vacancy-compensated Sr-doped Pca2₁ ZrO₂, Sr on 3.12% of cation sites and vacancies on 1.56% of O sites, (111) film, +3% biaxial strain, Zr₃₁SrO₆₃ SQS cell, homogeneous polarization switching with polar and spacer layers interchanged
functional: r2SCAN+rVV10
anion switching displacement relative to the cations (mean): 0.442 angstrom
effective charge of an anion over its travel: -1.97 e

polar orthorhombic (Pca21) Hf₀.₅Zr₀.₅O₂, stress-free, one Hf₁₆Zr₁₆O₆₄ SQS, homogeneous ferroelectric reversal along the tetragonal-mediated path
functional: r2SCAN+rVV10
anion switching displacement relative to the cations (mean): 0.574 angstrom
effective charge of an anion over its travel: -1.96 e

polar orthorhombic (Pca21) HfO2 with Ce on 6.25% of the cation sites, (001) film at 0% biaxial strain, one quasi-random Hf30Ce2O64 cell, uniform polarization reversal through the tetragonal structure
functional: r2SCAN+rVV10
anion switching displacement relative to the cations (mean): 0.558 angstrom
effective charge of an anion over its travel: -1.94 e

wurtzite GaN with Ca on 8.33% of the cation sites and Hf on 8.33% of the cation sites, stress-free, one quasi-random Ga40Ca4Hf4N48 cell, uniform polarization reversal through the layered hexagonal structure
functional: r2SCAN+rVV10
anion switching displacement relative to the cations (mean): 1.236 angstrom
effective charge of an anion over its travel: -3.00 e

polar orthorhombic (Pca21) Hf0.5Zr0.5O2 with Gd on 6.25% of the cation sites and compensating vacancies on 1.56% of the O sites, (001) film at +1% biaxial strain, one quasi-random Hf15Zr15Gd2O63 cell, uniform polarization reversal with oxygen crossing the cation planes, through Pbcm
functional: r2SCAN+rVV10
anion switching displacement relative to the cations (mean): 0.714 angstrom
effective charge of an anion over its travel: -2.05 e

vacancy-compensated Sr-doped Pca2₁ HfO₂, Sr on 6.25% of cation sites and vacancies on 3.12% of O sites, stress-free, one Hf₃₀Sr₂O₆₂ SQS, homogeneous ferroelectric reversal along the tetragonal-mediated path
functional: r2SCAN+rVV10
remark: the tetragonal structure is distorted
anion switching displacement relative to the cations (mean): 0.454 angstrom
effective charge of an anion over its travel: -1.95 e

vacancy-compensated Be-doped Pca2₁ Hf₀.₅Zr₀.₅O₂, Be on 6.25% of cation sites and vacancies on 3.12% of O sites, σ = 0, Hf₁₅Zr₁₅Be₂O₆₂ SQS (one configuration), homogeneous P reversal through Pbcm, O anions traversing the metal planes
functional: r2SCAN+rVV10
anion switching displacement relative to the cations (mean): 0.751 angstrom
effective charge of an anion over its travel: -1.97 e

In-doped wurtzite AlN with In on 8.33% of cation sites, filling adjacent (0001) planes one after another, no applied stress, Al₄₄In₄N₄₈ supercell, polarization reversed uniformly by way of the layered hexagonal phase
functional: r2SCAN+rVV10
anion switching displacement relative to the cations (mean): 1.208 angstrom
effective charge of an anion over its travel: -2.96 e

Zn and Ta co-doped wurtzite AlN (25% and 12.5% of cation sites, respectively), no applied stress, one quasirandom Al₃₀Zn₁₂Ta₆N₄₈ supercell, single-domain homogeneous reversal by way of the h-BN-type structure
functional: r2SCAN+rVV10
anion switching displacement relative to the cations (mean): 1.193 angstrom
effective charge of an anion over its travel: -2.98 e

polar orthorhombic (Pca21) ZrO2 with Ga on 3.12% of the cation sites and Ta on 3.12% of the cation sites, stress-free, one quasi-random Zr30GaTaO64 cell, uniform polarization reversal with the polar and spacer layers swapping roles
functional: r2SCAN+rVV10
anion switching displacement relative to the cations (mean): 0.547 angstrom
effective charge of an anion over its travel: -1.97 e

vacancy-compensated Al-doped Pca2₁ ZrO₂, Al on 6.25% of cation sites and vacancies on 1.56% of O sites, (001) epitaxial film, biaxial strain of 0%, alloy modelled by one Zr₃₀Al₂O₆₃ SQS, spatially uniform switching by oxygen transit through the metal planes, via Pbcm
functional: r2SCAN+rVV10
anion switching displacement relative to the cations (mean): 0.780 angstrom
effective charge of an anion over its travel: -2.01 e

polar o-ZrO₂ with 6.25% of the cations replaced by Ti, (111) layer under equibiaxial strain of -2%, one Zr₃₀Ti₂O₆₄ special quasi-random cell, domain-wall-free polarization reversal through the tetragonal phase
functional: r2SCAN+rVV10
anion switching displacement relative to the cations (mean): 0.598 angstrom
effective charge of an anion over its travel: -1.98 e

polar orthorhombic (Pca21) Hf0.5Zr0.5O2 with Ti on 6.25% of the cation sites, (001) film at 0% biaxial strain, one quasi-random Hf15Zr15Ti2O64 cell, uniform polarization reversal with oxygen crossing the cation planes, through Pbcm
functional: r2SCAN+rVV10
anion switching displacement relative to the cations (mean): 0.698 angstrom
effective charge of an anion over its travel: -2.03 e

vacancy-compensated Sc-doped Pca2₁ Hf₀.₅Zr₀.₅O₂, Sc on 6.25% of cation sites and vacancies on 1.56% of O sites, (111) layer under equibiaxial strain of 0%, one Hf₁₅Zr₁₅Sc₂O₆₃ special quasi-random cell, domain-wall-free polarization reversal through the tetragonal phase
functional: r2SCAN+rVV10
anion switching displacement relative to the cations (mean): 0.543 angstrom
effective charge of an anion over its travel: -1.96 e

polar orthorhombic (Pca21) HfO₂, (001) film, biaxial strain ε = -1%, uniform switching, spacer layer becoming polar and polar layer becoming spacer
functional: r2SCAN+rVV10
anion switching displacement relative to the cations (mean): 0.588 angstrom
effective charge of an anion over its travel: -1.98 e